DFT results

formula & case & method & remark & result \\
\hline
Hf(NMe2)4 adsorbed on hydroxylated bixbyite In2O3(111), with 3.4 bridging OH per nm² & coverage 0.56 per nm², intact & r2SCAN+rVV10 & at best metastable, as a reacted form is lower in r2SCAN+rVV10; a bond of the surface opens & shortest bond from adsorbate N to surface In 2.28 angstrom; shortest bond from adsorbate Hf to surface O 2.21 angstrom; largest adsorption-induced change in Hf-N bond length 0.207 angstrom; largest adsorption-induced change in C-N bond length 0.028 angstrom; largest adsorption-induced change in C-H bond length -0.013 angstrom \\
SiH2(NHtBu)2 adsorbed on bare InP(110) & molecularly adsorbed at 0.68 per nm² & r2SCAN+rVV10 & - & shortest bond from adsorbate N to surface In 2.44 angstrom; largest adsorption-induced change in Si-N bond length 0.080 angstrom; largest adsorption-induced change in C-N bond length 0.056 angstrom; largest adsorption-induced change in N-H bond length 0.015 angstrom \\